Calculated properties

## In-Ga-Zn oxide (amorphous, 2:1:3 metal atomic ratio), Zn atom (bonded to 4 O; 2.24 Å from the defect) at an O vacancy (charge +2; the missing O was bonded to 1 Ga and 3 Zn; nearest metals Zn at 2.2 Å, Ga at 2.2 Å, Zn at 2.2 Å, Zn at 2.6 Å and Ga at 3.2 Å)
r²SCAN results
remark: such values missed their lab check; a learned potential made the glass; includes a lasting rearrangement of the glass
quadrupole coupling C_Q of ⁶⁷Zn: 47.8 MHz
field-gradient asymmetry η: 0.31

## amorphous Ga-Zn-O with Ga:Zn = 2:1, O atom (neighbours Ga at 1.86 Å (which has 4 O), Ga at 1.89 Å (4 O), Ga at 2.00 Å (4 O); 2.62 Å from the defect) at an O vacancy (charge +1; the missing O was bonded to 2 Ga and 1 Zn; nearest metals Ga at 1.6 Å, Zn at 1.8 Å, Ga at 3.1 Å, Zn at 3.3 Å and Ga at 3.5 Å)
HSE06 on r2SCAN geometries results
remark: not checked against measurements; a learned potential made the glass; this form is never the stable one in HSE06
isotropic ¹⁷O hyperfine coupling: -87.0 MHz
principal ¹⁷O hyperfine value (smallest in size): -80.0 MHz
principal ¹⁷O hyperfine value (middle in size): -80.0 MHz
principal ¹⁷O hyperfine value (largest in size): -101 MHz

## shorted capacitor of monoclinic (P21/c) ZrO2 (001) between Ta-ended TaN(111) electrodes, 8 cation planes thick, clamped to the polar phase's lattice, twofold axis a along the polar phase's long axis, rock-salt TaN strained to fit the film, abrupt single-domain model
LDA on r2SCAN+rVV10 geometries results
remark: not checked against measurements; a band edge may be pinned at the Fermi level
out-of-plane electric field in the film (magnitude): 0.0 MV/cm

## layered hexagonal (held flat) Zn0.67Mg0.33O with Ga on 8.33% of the cation sites and compensating vacancies on 4.17% of the cation sites, stress-free, one quasi-random Zn26Mg16Ga4O48 cell
r2SCAN+rVV10 results
volume per cation site: 21.99 Å³
c/a ratio: 1.265

## amorphous In-Ga-O with In:Ga = 3:1, O atom (bonded to 3 In and 1 Ga; 3.68 Å from the defect) at interstitial H (charge +1; as a hydroxyl; nearest metals In at 2.5 Å, In at 2.7 Å, In at 2.9 Å, In at 3.0 Å and In at 3.1 Å)
r²SCAN results
remark: not checked against measurements; a learned potential made the glass; without the cell's charged background, about 0.2 eV higher per unit of positive charge; with the core hole its sign may differ
initial-state O 1s binding-energy shift (relative to its element's mean in the defect-free film): 0.47 eV
initial-state O 1s binding-energy shift (relative to the same atom without the defect): 0.11 eV

## single In adatom on fully H-passivated 4H-SiC(0001), one H on every outermost Si atom, unreacted adsorbed state
HSE06+D3(BJ)//r2SCAN+rVV10 results
remark: the same calculation in r2SCAN+rVV10 missed its lab check
binding energy against the free atom (positive if bound): 0.56 eV

## tetragonal TiSrO3 [I4/mcm], Cd_Ti center, charge -1, spin 1/2, about C1 symmetry, nucleus: Cd with 6 O at 2.14 to 2.22 Å, part of the defect, 4.38 Å from the atom with the most spin
DD-PBE0 on HSE06 geometries results
remark: this charge is never the stable one; some of the distortion may be the host's own; the isotropic part lacks core polarization
isotropic ¹¹¹Cd hyperfine coupling a: 62.2 MHz
axial ¹¹¹Cd hyperfine coupling b (A∥ = a + 2b): -19.0 MHz

## threefold-coordinated Ge atom bonded to two Ge and one O, close to the HfO2/Ge(001) interface, 0.4 Å into the Ge from interface 2, the lower (001) face of Ge against HfO2, total charge -1, reaction: Ge-H + H in a bond of the channel → bare Ge + H2
HSE06 + transition-state theory with a kT/h prefactor results
remark: one path at one site in one model; the bonds that change differ from those named; may include a change elsewhere in the stack; the reactants have a lower arrangement; not checked against measurements
log10 of the zero-point-corrected forward rate per second (at 125 °C): 4.4
log10 of the zero-point-corrected forward rate per second (at 400 °C): 8.1

## monoclinic HfO2 [P2_1/c], S_O–V_O pair, charge +1, spin 1/2, on the O site with 3 Hf at a mean 2.08 Å and the O site with 3 Hf at a mean 2.08 Å, about C1 symmetry, nucleus: Hf with 6 O at 2.03 to 2.28 Å and 1 S at 2.50 Å, 5.95 Å from the atom with the most spin
r2SCAN on HSE06 geometries results
remark: hardly checked against measurements for such a metal; the orbital term is left out, and may be large; the isotropic part lacks core polarization
isotropic ¹⁷⁷Hf hyperfine coupling a: 46.2 MHz
axial ¹⁷⁷Hf hyperfine coupling b (A∥ = a + 2b): 2.60 MHz

## GaAs(110) surface without adsorbates, reaction H2Se(g) → SeH* + H* (dissociative adsorption; SeH goes to the Ga atom and H to the As atom) at two bonded surface atoms (bare Ga and bare As), cell cross-section 1.35 nm² parallel to the surface
r2SCAN+rVV10 results
Se-Ga distance at the transition state (a bond that the reaction forms): 2.51 Å
H-As distance at the transition state (a bond that the reaction forms): 1.73 Å
Se-H distance at the transition state (a bond that the reaction breaks): 1.94 Å
lower bound on the transition state's imaginary frequency: 732 cm-1

## F-terminated α-Al2O3(0001) (15.3 F/nm²), ligand transfer F* + GaCl3 → Cl* + GaFCl2, which hands Cl to a top Al atom (originally bonded to 3 O and 3 F), simulation cell with a 1.37 nm² cross-section parallel to the surface
ωB97M-V//r2SCAN+rVV10 results
remark: not checked against measurements
adsorption energy before reaction (negative if bound): -0.41 eV
reaction energy (from the separated reactants to the separated products, in the surface's lowest form found): 1.43 eV

## freestanding (001)-oriented antipolar Pbca HfO2 thin film with a thickness of 6 cation layers, Miller indices based on a 10.0 × 5.2 × 5.0 Å unit cell, unpassivated, 2 Y_Hf + 1 V_O per 52 Å² cell, Y in the surface cation layer
one-shot HSE06 on r2SCAN+rVV10 orbitals and geometries results
remark: not checked against measurements; the k-mesh can miss a band edge
ionisation energy (face near the dopants): 6.49 eV
ionisation energy (far face): 7.84 eV
electron affinity (face near the dopants): 1.65 eV
electron affinity (far face): 2.99 eV
computed band gap (counting any surface states): 4.84 eV

## Al(CH3)2/Al3Ti(110) (Al-terminated, Al precoverage 17.1 nm⁻²), 1.4 nm² of surface per periodic cell
rev-vdW-DF2 results
net Bader charge on the adsorbate: 0.03 e
work function change on adsorption: 0.00 eV
highest harmonic wavenumber of the adsorbate: 3011 cm-1

## the aqueous equilibrium [Ti(H2O)6]³⁺ + H3SiO4⁻ ⇌ [Ti(H3SiO4)(H2O)5]²⁺ + H2O, ligand, in any protonation state: silicate
r2SCAN-D4/SMD//B3LYP-D4 with no outer waters results
remark: the same calculation in ωB97M-V/SMD missed its lab check; the method's mean absolute error on like measurements is 10.1 log units
log10 of the binding constant at 25 °C: 23.9

## zinc blende GaN co-doped with 8.33% Sr and 8.33% Ge on the cation sites, zero external stress, random alloy modelled by one Ga40Sr4Ge4N48 SQS
r²SCAN results
remark: the same calculation in HSE06 missed its lab check
computed band gap (counting any defect levels): 1.29 eV

## the reaction Ir(acac)3* → Ir(CH3C(O)CC(CH3)O)(acac)2* + H* on Ir(211) precovered with 5.5 CH3 per nm², 1.82 nm² cell, acac: acetylacetonate
RPBE//rev-vdW-DF2 results
remark: any barrier to entering the layer is left out
energy of the transition state relative to the gas-phase reactant: 4.00 eV

## amorphous In-Ga-O with In:Ga = 1:1, Ga atom (bonded to 5 O; 3.00 Å from the defect) at an O vacancy with one H 2.6 Å away (charge -1; as H on metal; the missing O was bonded to 2 In and 1 Ga; the metals nearest to the vacant site are Ga at 1.6 Å, In at 1.9 Å, In at 2.0 Å, Ga at 3.6 Å and In at 3.7 Å)
r²SCAN results
remark: such values missed their lab check; a learned potential made the glass; metals trap two of the electrons, and in HSE06 such forms are almost never as stable as charge +1
quadrupole coupling C_Q of ⁷¹Ga: 10.6 MHz
field-gradient asymmetry η: 0.44

## Al replacing Cu at the Σ5 [001](210) symmetrical tilt boundary of fcc Cu, 30-site bicrystal (narrowest width 3.6 Å, GBs 12 Å apart) with one Al per 0.14 nm² of GB, stretched normal to the GB plane at 0 K with the lateral cell vectors frozen
r²SCAN results
remark: not checked against measurements; usually a few % past an instability
ideal tensile strength (the highest normal stress): 19.5 GPa

## W [Im-3m], randomly distributed As_W substitutional defects, mean over directions with stationary atoms, 3.0 defects for every 100 sites of the host lattice
LDA + Kubo-Greenwood on PBEsol geometries results
remark: spin-orbit coupling, which is left out, would probably raise it
residual resistivity: 29.3 μΩ cm
residual resistivity per defect concentration: 9.8 μΩ cm per % of sites

## N vacancy with added H near the interface of Si3N4 on the polar faces of Al0.25Ga0.75N, in the Al0.25Ga0.75N layer, 1.4 Å from its metal-polar (0001) boundary with Si3N4 (interface 1)
HSE06 results
remark: one site in one model; shallow levels aren't counted; the passivant doesn't stay bonded at the defect; its depth differs with its charge
stable charge with the Fermi level at the VBM of Al0.25Ga0.75N: 4 e
stable charge with the Fermi level at the CBM of Al0.25Ga0.75N: 0.00 e

## gas-phase dissociative ionization e⁻ + FeCpEt(CO)2 → FeCp(CO)2 + C2H5⁺ + 2 e⁻
PBE0-D3(BJ)//ωB97X-D3(BJ) results
remark: not checked against measurements
thermochemical threshold energy at 0 K: 9.69 eV

## gas-phase oxidative addition NbCp(CO)3 + CH3CH2I → Nb(C2H5)CpI(CO)3
ωB97M-V//ωB97X-D3(BJ) results
Eckart tunneling factor at the highest transition state (100 °C): 1.1
Eckart tunneling factor at the highest transition state (200 °C): 1.1
Eckart tunneling factor at the highest transition state (300 °C): 1.1
Eckart tunneling factor at the highest transition state (400 °C): 1

## surface reaction MoF6_ads → MoF5_ads + F_ads on Mo(110) with 3.6 × 10¹⁴ cm⁻² of preadsorbed CH3, 1.12 nm² of surface per periodic cell
harmonic transition-state theory on optB88-vdW//rev-vdW-DF2 results
remark: the same calculation in rev-vdW-DF2 missed its lab check on clean surfaces' barriers; it may split as it lands; the saddle is mainly another motion than the bond's breaking; may be too fast, as any rise to the separated fragments isn't counted; further bonds break past the saddle
log10 of the forward rate constant in s⁻¹ (200 °C): 6.6
log10 of the forward rate constant in s⁻¹ (300 °C): 7.6
log10 of the forward rate constant in s⁻¹ (400 °C): 8.4

## aluminum arsenide AlAs [F-43m], uniaxial tension along [100] superimposed on a constant hydrostatic tensile stress of 2 GPa, other stress components relaxed, stress and strain relative to the hydrostatic state
r²SCAN results
volume change (at 30% tensile strain): 19.9 %
volume change (at 32.5% tensile strain): 22.2 %
volume change (at 35% tensile strain): 23.4 %
volume change (at 37.5% tensile strain): 24.9 %
volume change (at 40% tensile strain): 24.8 %

## Si0.75Ge0.25(001) channel strained to Si with HfO2/SiO2 as gate dielectric, Si atom (bonded to 1 H at 1.49 Å, 2 O at 1.63 Å and 1 Ge at 2.46 Å; bonded to the added H; 0.5 Å into the amorphous SiO2 from the Si0.75Ge0.25/SiO2 interface at the channel's upper face) at interstitial H (charge 0; spin moment 1 μB; 1.4 Å into the amorphous SiO2 from the Si0.75Ge0.25/SiO2 interface at the channel's upper face) in a stack
r2SCAN ΔSCF on HSE06 geometries results
remark: atoms' shifts narrowly missed their lab check; one small model of the interface; the alloy is an ordered stand-in; the mean of any spin-split line; the frozen core made Si's shifts 12% too large in test molecules; includes this model's interface dipole
core-level Si 2p binding-energy shift (relative to the mean line inside the Si0.75Ge0.25 without the defect): 2.14 eV

## clean InAs(111)B-2×2, reaction AsH3(g) → AsH2* + H* (dissociative adsorption) at two atoms of one trimer (bare As and bare As), 1.92 nm² cell
HSE06-D3(BJ)//r2SCAN+rVV10 results
remark: r2SCAN+rVV10 missed its lab check on barriers; other bonds change too
reverse barrier: 0.56 eV

## transition state (TS) of WCl5(g) + cyclo[OSiH2OSiH2OSiH2OSiH2](g) → W(OSiH2OSiH2OSiH2OSiH2Cl)Cl4(g), doublet path; second reactant: a molecular model of a siloxane ring of four Si; surface modeled: silica
ωB97X-V results
W-Cl distance (breaking bond): 2.50 Å
W-Cl Mayer bond order (breaking bond): 0.53
Si-O distance (breaking bond): 2.00 Å
Si-O Mayer bond order (breaking bond): 0.50
W-O distance (forming bond): 1.99 Å
W-O Mayer bond order (forming bond): 0.67

## gaseous CoMe(CO)3, name: tricarbonyl(methyl)cobalt
G0W0@ωB97X-D3(BJ)//ωB97X-D3(BJ) results
remark: not checked against measurements; a ground state's spin is unsure
binding energy of occupied level 13 (counted from the highest, with levels of like energy grouped): 19.2 eV
binding energy of occupied level 14 (counted from the highest, with levels of like energy grouped): 19.6 eV
binding energy of occupied level 15 (counted from the highest, with levels of like energy grouped): 21.7 eV
binding energy of occupied level 16 (counted from the highest, with levels of like energy grouped): 35.2 eV

## bare TiN(100) + 8.4 O/nm², recoil ejection of TiO from the surface, Ti at z_top − 0.25 Å (z_top = highest atom), TiO kicked as one unit along the outward normal with its shared ligands, bonded to the surface via 1 Ti-N, 3 Ti-O and 1 O-Ti, A = 0.71 nm², T = 0 K, 16.47 eV recoil, single trajectory
r2SCAN molecular dynamics results
gain in potential energy (at 7.77 fs): 1.92 eV
gain in potential energy (at 16.13 fs): 4.34 eV
gain in potential energy (at 25.46 fs): 6.28 eV
gain in potential energy (at 34.53 fs): 8.35 eV
gain in potential energy (at 47.79 fs): 10.00 eV
gain in potential energy (at 62.43 fs): 10.71 eV

## ordered ZnSe0.25S0.75 [P-43m], Ge_Se center, alloy with an ordered atomic arrangement
DD-RSH-CAM results
transition level above valence band (+1/0): 1.53 eV
transition level below conduction band (+1/0): 2.18 eV
transition level above valence band (0/-1): 2.23 eV
transition level below conduction band (0/-1): 1.48 eV
transition level above valence band (-1/-2): 2.96 eV
transition level below conduction band (-1/-2): 0.75 eV

## hafnium boride HfB2 [P6/mmm], O bound to the B vacancy
RPBE on rescaled r2SCAN geometries results
remark: not checked against measurements
log10 of the vacancies per host atom needed to trap half of the O (100 °C): -39.6
log10 of the vacancies per host atom needed to trap half of the O (400 °C): -22.3
log10 of the vacancies per host atom needed to trap half of the O (800 °C): -14.3

## Ta5N6 [P63/mcm], C trapped at a vacancy of N, C next to 5 Ta and 1 N, including the vacancy's formation, C taken from diamond, removed N referred to the pure element
r2SCAN+rVV10 on rescaled r2SCAN geometries results
remark: not checked against measurements; the real crystal is probably full of vacancies, unlike this ideal one
solution energy (without zero-point energy): 1.16 eV